Calculated properties

With PBEsol, we obtain for In2Pd2AgNi (P3m1) (biaxial ε_∥ = -2%, (11-20) plane) a density of states within about 0.2 eV of the Fermi level of 0.432 states/eV per atom, an energy relative to the unstrained cell of 9.868 meV/atom and a mean in-plane stress, positive in tension of -5.241 GPa.
Calculations on AuCs2As (Cmcm) with SevenNet-0 (machine-learned potential) (remark: without LO-TO splitting) yield a highest zone-center phonon of 185 cm⁻¹.
Calculations on Ba2Au2Zn (C2/m) (+1.6% biaxial strain in the (001) plane) with r2SCAN yield a longest distance from Ba to its first shell of neighbours of 3.618 Å and a strain normal to the (001) plane of -1.889 %.
Calculations on CdSc2SnO6 (R3) with PBEsol yield a median energy of the optical transitions of 7.449 eV.
Calculations on K2NaTa3O9 (P-3m1) with MACE-MPA-0 (machine-learned potential) yield a bulk modulus of 179 GPa.
Calculations on CuAgBaSe2 (Cmme) with HSE12+SOC (remark: doubtful: the cell is unstable against strain in DFT) yield a shear modulus (Hill average) of 17.31 GPa, a Young's modulus (Hill average) of 46.19 GPa, a Poisson's ratio (Hill average) of 0.334, a longitudinal speed of sound in a polycrystal of 3.326 km/s, a transverse speed of sound in a polycrystal of 1.659 km/s and an elastic Debye temperature of 190.4 K.
With SevenNet-0 (machine-learned potential), we obtain for BaSrAu3Ge4As (Pmm2) a bulk modulus of 60 GPa.
With Stillinger-Weber (force field), we obtain for ordered HgSe0.8Te0.2 (R3m) (remark: without LO-TO splitting) a highest zone-center phonon of 213 cm⁻¹.
Calculations on MoTa4Se10 (R3m) with SG4 (remark: doubtful: it includes the strain energy of another functional's geometry) yield a formation energy of -0.81 eV per atom.
With r2SCAN, we obtain for Sc9Al3N2 (P-3m1) (at 8 GPa) (remark: doubtful: the average over energy may be far from the value at the Fermi level itself, and can even change the other way) a density of states within about 0.4 eV of the Fermi level of 0.723 states/eV per atom.
With AK13, we obtain for Cs2MgSiTeSe3 (Cm) an electron effective mass of 1.02 electron masses.
With MACE-MPA-0 (machine-learned potential), we obtain for Co2Pt3Mo3 (Pmm2) (+4.5% shear deformation between [001] and [100]) an energy relative to the unstrained cell of 8.986 meV/atom and a shear stress of 4.411 GPa.
Calculations on bcc SF6 (Im-3m) (at 8 GPa) with G0W0+BSE yield a binding energy of the lowest direct exciton of 4.005 eV, an energy of the lowest bright exciton of 11.22 eV and a refractive index at 589 nm with excitons of 1.380.
With r2SCAN, we obtain for CuNiCo2 (P2_1/m) (-3% uniaxial deformation along [100]) a magnetic moment of 1.07 μB per atom.
With r2SCAN, we obtain for NaMg4PAs2 (P4/mmm) an electron effective mass of 0.40 electron masses.
Calculations on HgCdTl4Si2Se8 (P-42m) (same cell size and shape as Tl4CdHgSi2Te8) with evGW0@r2SCAN yield a calculated smallest direct gap of 2.079 eV and a median energy of the optical transitions of 5.246 eV.